Calculations on the reaction Si-CH3 + HF → Si-F + CH4 of one molecule with one Si-CH3 bond in a-SiC:H (42 at.% H, Si40C44H60) (one typical scissile bond (1.88 Å), attack at Si bearing 1 H and 3 C, leaving-group C attached to 3 H and 1 Si at 109°, 111° and 115° to the scissile bond) with transition-state theory on r²SCAN+rVV10 (remark: not checked against measurements; the glass is a bond-switching model; no tunnelling or back reaction) yield a log10 of the prefactor in s⁻¹ (including the zero-point term, 900 °C) of 13.5. Calculations on the reaction SiH3* → SiH2* + H* (decomposition of an adsorbed fragment; the group's H moves to a surface Si atom that is bonded to its site, and its Si atom bonds to a surface Si atom that is bonded to its site) at neighbouring atoms of two dimers in one row (Si-SiH3 and Si-H) on Si(001)-(2×1), bare except at the reaction site (2.36 nm² surface cell) with transition-state theory on r²SCAN+rVV10 (remark: this method missed its lab check on barriers; a state with two lone dangling bonds may have a lower, spin-polarized form) yield a log10 of the rate constant of crossing the barrier in s⁻¹ (400 °C) of 7.4, a log10 of the rate constant of crossing the barrier in s⁻¹ (600 °C) of 8.5, a log10 of the rate constant of crossing the barrier in s⁻¹ (800 °C) of 9.2 and a log10 of the rate constant of crossing the barrier in s⁻¹ (1000 °C) of 9.6. Calculations on a vacancy of O next to a vacancy of Y in cubic Y2O3 in Ia-3 (in its lowest form at each charge) with HSE06 hybrid DFT (remark: the supercell may bias an open shell's anisotropy; not checked against measurements) yield a slope of the formation energy with tensile biaxial strain in the (001) plane (charge -2, Fermi level at the valence band top, minimum over orientations) of -112 meV/%, a slope of the formation energy with tensile biaxial strain in the (001) plane (charge -2, Fermi level at the valence band top, maximum over orientations) of -79 meV/%, a slope of the formation energy with tensile strain under uniaxial stress along [110] (charge -2, Fermi level at the valence band top, minimum over orientations) of -82 meV/% and a slope of the formation energy with tensile strain under uniaxial stress along [110] (charge -2, Fermi level at the valence band top, maximum over orientations) of 7 meV/%. Calculations on the reaction CuH* + H* → Cu* + H2* on Al-terminated θ-CuAl2(001) with harmonic transition-state theory on r²SCAN+rVV10//rev-vdW-DF2 (remark: the same calculation in rev-vdW-DF2 missed its lab check on barriers; the surface itself rearranges; the saddle is only one stage's, and another may be higher; DFT didn't follow the whole path) yield a log10 of the backward rate constant in s⁻¹ (300 °C, per site at unit coverages) of 8.3.